Computed values

With HISS, we obtain for the (100) surface of Si2CSn (Fmm2) (16.5 Å film) (remark: doubtful: it includes the strain energy of another functional's geometry) a surface energy of 1.13 J/m². With SevenNet-l3i5 (machine-learned potential), we obtain for the (10-10) surface of Y2Pt3Cu (P63/mmc) (9.4 Å film) a surface energy of 1.08 J/m². With PBEsol, we obtain for an Ag1 Sc1 Se2(001) slab (P2_12_12_1) (13.1 Å film) a surface energy of 0.46 J/m². With LDA, we obtain for an Al3 Hf2 Ir1(10-10) slab (P6_3/mmc) (13.5 Å film) (remark: doubtful: it includes the strain energy of another functional's geometry) a surface energy of 2.03 J/m². Calculations on an Al1 Ga4 La1(110) slab (Cmcm) (8.6 Å film) with r²SCAN yield a surface energy of 0.60 J/m². Calculations on a Cu1 Ge2 Ir1 La1(100) slab (I-4m2) (6.3 Å film) with LDA (remark: doubtful: it includes the strain energy of another functional's geometry) yield a surface energy of 1.39 J/m². Calculations on an Al2 Cu5 Si1(100) slab (I4/mmm) (9.4 Å film) with r2SCAN+D4 yield a surface energy of 1.68 J/m². With MACE-MPA-0 (machine-learned potential), we obtain for the (010) surface of CsOsNO3 (Pnma) (3.6 Å film) a surface energy of 0.20 J/m². With PET-MAD-S 1.6 (machine-learned potential), we obtain for a Nb5 Se4(001) slab (I4/m) (5.1 Å film) a surface energy of 1.28 J/m². Calculations on an Ag1 Hf1 Pd2(110) slab (P4/mmm) (12.0 Å film) with WC (remark: doubtful: it includes the strain energy of another functional's geometry) yield a surface energy of 1.55 J/m². With r2SCAN+SOC, we obtain for an In1 La1 Mg1 Zn1(110) slab (F-43m) (12.8 Å film) (remark: doubtful: it includes the strain energy of another functional's geometry) a surface energy of 0.80 J/m². With LDA, we obtain for an Al1 Ca2 Si1(010) slab (Amm2) (15.5 Å film) a surface energy of 1.03 J/m². Calculations on a Ba1 Se4 Ti1 Zn1(100) slab (P4/nbm) (12.2 Å film) with HISS (remark: doubtful: it includes the strain energy of another functional's geometry) yield a surface energy of 0.21 J/m². With PBEsol, we obtain for the (001) face of marrite (AgPbAsS3) (10.9 Å film) a surface energy of 0.26 J/m². With r²SCAN, we obtain for a Ba1 O1 S1 Zn1(110) slab (Pca2_1) (10.2 Å film) a surface energy of 0.48 J/m². With r2SCAN+rVV10, we obtain for a Mg3 N4 Sn1 Sr1(010) slab (Cm) (6.9 Å film) (remark: doubtful: it includes the strain energy of another functional's geometry) a surface energy of 1.74 J/m².